First-principles data

- hexagonal GaN, S_N-Vac_N complex, charge +1, spin 1/2, about C1 symmetry, nucleus: Ga with 4 N at 1.94 to 1.95 Å, 5.46 Å from the atom with the most spin: HSE06 hybrid DFT (remark: the isotropic part lacks core polarization) ⁶⁹Ga principal hyperfine coupling constant (smallest in magnitude) 43.8 MHz, intermediate-magnitude principal value of the ⁶⁹Ga hyperfine tensor 44.0 MHz, ⁶⁹Ga principal hyperfine coupling constant (largest in magnitude) 49.9 MHz